oxygen vacancy near the a-Al2O3/a-InGa3Zn2O8 interface, 2.3 Å into the amorphous InGa3Zn2O8 from interface 2, total charge +2, reaction: H in the O vacancy + H on a nearby anion → the vacancy + H2 by DFT-r2SCAN (remark: one path at one site in one model; the H2 is bound to the site; the end is hardly a minimum; more than one step, with one saddle converged; the reactants have a lower arrangement; only H's modes are counted, with one too many at the saddle; not checked against measurements) → zero-point vibrational energy (ZPVE) correction to the forward barrier height, with H -0.096 eV, zero-point energy correction to the forward activation energy, with deuterium -0.068 eV, zero-point shift of the backward barrier, protium -0.002 eV, ΔZPE of the reverse barrier with deuterium -0.001 eV, reaction-energy shift from zero-point motion for ¹H -0.094 eV, ΔZPE of reaction for D -0.067 eV
regular silicon-oxygen bond near the interface of amorphous HfO2 on amorphous SiO2, 1.3 Å into the amorphous SiO2 from interface 1, total charge 0, reaction: Si-O + HF → Si-F + H-O by DFT-r2SCAN (remark: one path at one site in one model; an end point may not be fully relaxed; more than one step, with one saddle converged; the path dips below its start; only H's modes are counted; not checked against measurements) → zero-point vibrational energy (ZPVE) correction to the forward barrier height, with H -0.108 eV, zero-point energy correction to the forward activation energy, with deuterium -0.076 eV, zero-point shift of the backward barrier, protium -0.128 eV, ΔZPE of the reverse barrier with deuterium -0.091 eV, reaction-energy shift from zero-point motion for ¹H 0.020 eV, ΔZPE of reaction for D 0.014 eV
unsaturated bond on a Si atom bonded to three N atoms, close to the interface of Si3N4 on the polar faces of GaN, 1.0 Å into the amorphous Si3N4 from interface 2, the N face, (000-1), of GaN against Si3N4, total charge 0, reaction: Si• + H2S → Si-SH + H by DFT-r2SCAN (remark: one path at one site in one model; the bonds that change differ from those named; the end was held apart, and is no minimum; more than one step, with one saddle converged; the path dips below its end; only H's modes are counted, with one too many at the saddle; not checked against measurements) → zero-point vibrational energy (ZPVE) correction to the forward barrier height, with H -0.002 eV, zero-point energy correction to the forward activation energy, with deuterium -0.001 eV, zero-point shift of the backward barrier, protium 0.157 eV, ΔZPE of the reverse barrier with deuterium 0.111 eV, reaction-energy shift from zero-point motion for ¹H -0.159 eV, ΔZPE of reaction for D -0.113 eV
silicon dangling bond with two N neighbors and one O neighbor, near the interface between Si(001) and Si4O5N2, 1.9 Å into the amorphous Si4O5N2 from interface 1, total charge 0, reaction: Si• + H2 → Si-H + H by DFT-r2SCAN (remark: one path at one site in one model; only H's modes are counted; not checked against measurements) → zero-point vibrational energy (ZPVE) correction to the forward barrier height, with H -0.093 eV, zero-point energy correction to the forward activation energy, with deuterium -0.066 eV, zero-point shift of the backward barrier, protium -0.045 eV, ΔZPE of the reverse barrier with deuterium -0.032 eV, reaction-energy shift from zero-point motion for ¹H -0.048 eV, ΔZPE of reaction for D -0.034 eV
oxygen vacancy near the a-ZrO2/a-SiO2 interface, 2.0 Å into the amorphous ZrO2 from interface 1, total charge +1, reaction: H in the O vacancy → the vacancy + H on a nearby anion by DFT-r2SCAN (remark: one path at one site in one model; the products have a lower arrangement; only H's modes are counted; not checked against measurements) → zero-point vibrational energy (ZPVE) correction to the forward barrier height, with H -0.061 eV, zero-point energy correction to the forward activation energy, with deuterium -0.043 eV, zero-point shift of the backward barrier, protium -0.185 eV, ΔZPE of the reverse barrier with deuterium -0.131 eV, reaction-energy shift from zero-point motion for ¹H 0.124 eV, ΔZPE of reaction for D 0.088 eV
near-interfacial V_O in model 2 of an amorphous SiO2/InGaZnO4 bilayer, both layers amorphous, 6.4 Å into the amorphous InGaZnO4 from interface 2, total charge +2, reaction: H in the O vacancy + H on a nearby anion → the vacancy + H2 by DFT-r2SCAN (remark: one path at one site in one model; an end point may not be fully relaxed; only H's modes are counted; not checked against measurements) → zero-point vibrational energy (ZPVE) correction to the forward barrier height, with H -0.121 eV, zero-point energy correction to the forward activation energy, with deuterium -0.086 eV, zero-point shift of the backward barrier, protium -0.058 eV, ΔZPE of the reverse barrier with deuterium -0.041 eV, reaction-energy shift from zero-point motion for ¹H -0.063 eV, ΔZPE of reaction for D -0.045 eV
normal O site near the interface of an amorphous Al2O3 film on amorphous In3GaZn2O8, 0.6 Å into the amorphous In3GaZn2O8 from interface 2, total charge +1, reaction: O-H → H on another O, sought towards the channel's middle by DFT-r2SCAN (remark: one path at one site in one model; only H's modes are counted; not checked against measurements) → zero-point vibrational energy (ZPVE) correction to the forward barrier height, with H -0.133 eV, zero-point energy correction to the forward activation energy, with deuterium -0.094 eV, zero-point shift of the backward barrier, protium -0.141 eV, ΔZPE of the reverse barrier with deuterium -0.100 eV, reaction-energy shift from zero-point motion for ¹H 0.009 eV, ΔZPE of reaction for D 0.006 eV
O-vacancy defect near the interface between Al2SiO5 and GaN(0001), 0.8 Å into the amorphous Al2SiO5 from interface 1, the Ga face, (0001), of GaN against Al2SiO5, total charge +1, reaction: H in the O vacancy → the vacancy + H on a nearby anion by DFT-r2SCAN (remark: one path at one site in one model; the products have a lower arrangement; only H's modes are counted; not checked against measurements) → zero-point vibrational energy (ZPVE) correction to the forward barrier height, with H -0.075 eV, zero-point energy correction to the forward activation energy, with deuterium -0.053 eV, zero-point shift of the backward barrier, protium -0.138 eV, ΔZPE of the reverse barrier with deuterium -0.098 eV, reaction-energy shift from zero-point motion for ¹H 0.063 eV, ΔZPE of reaction for D 0.045 eV